Calculated properties

orthorhombic MnFeIr4Co2 (Pmmm), superlattice period 1 + 1 by PBEsol+SOC -> DOS within ~0.4 eV of EF 1.218 states/eV per atom, maximum site-projected spin moment 2.284 Bohr magnetons, maximum absolute site-resolved orbital moment m_orb 0.123 Bohr magnetons
orthorhombic ordered Al0.5Ga0.5 (Amm2), superlattice period 3 + 3 by PBEsol -> DOS within ~0.4 eV of EF 0.381 states/eV per atom
trigonal Rh2Ag (P-3m1) by HSE06 -> formation enthalpy 0.2 eV per atom
orthorhombic V4W2MnFe (Pmm2) by SevenNet-0 (machine-learned potential) -> elastic-constant Debye temperature TD 212.1 K
orthorhombic ordered ZrTe0.5Se0.5 (Pmc2_1), superlattice period 1 + 1 by PBEsol -> formation enthalpy -1.1 eV per atom
tetragonal Hg2SnGeAs2P2 (P-4), superlattice period 2 + 2 by r²SCAN -> formation enthalpy 0.0 eV per atom
monoclinic HfTiWAl2Ga (Cm), superlattice period 1 + 1 by rMS-RPBEl -> DOS within ~0.4 eV of EF 0.633 states/eV per atom
cubic HfPdNiGa (F-43m) by HSE06 (remark: doubtful: it includes the strain energy of another functional's geometry) -> formation enthalpy -0.7 eV per atom
trigonal Ru3As2 (P-3m1) by r²SCAN -> density 9.846 g/cc, mean distance to the closest neighbouring atom 2.420 angstrom, unit-cell edge length a 3.959 angstrom, lattice constant c 5.630 angstrom, average distance from As to its 7 nearest neighbors 2.488 angstrom
tetragonal HfBi2 (P4/nmm) by PBEsol -> formation enthalpy -0.1 eV per atom
WPtCu (P4/nmm) by MN15-L -> DOS within ~0.4 eV of EF 0.422 states/eV per atom
cubic CsKNb2N4 (F-43m) by SCAN (remark: doubtful) -> hole effective mass (harmonic mean over directions) 0.514 mₑ
Pt2Mo-type MoNi2 by PBEsol -> DOS within ~0.4 eV of EF 0.704 states/eV per atom, shear modulus (VRH average) 107.2 GPa, Young's modulus (Voigt–Reuss–Hill average) 282.9 GPa, ν_VRH 0.319, polycrystalline P-wave velocity 6.375 km/s, speed of sound (shear waves, polycrystal) 3.284 km/s
rhombohedral Y5B (R-3m) by r²SCAN -> DOS within ~0.4 eV of EF 1.460 states/eV per atom
monoclinic YSiGe (P2/c), superlattice period 2 + 2 by r²SCAN -> density 5.140 g/cc, mean distance to the closest neighbouring atom 2.612 angstrom, unit-cell edge length a 5.594 angstrom, lattice parameter b 5.591 angstrom, lattice constant c 8.302 angstrom, conventional-cell β 109.3 °
PbFCl-type LaSeF (P4/nmm) by SevenNet-l3i5 (machine-learned potential) -> volume 21 Å3/atom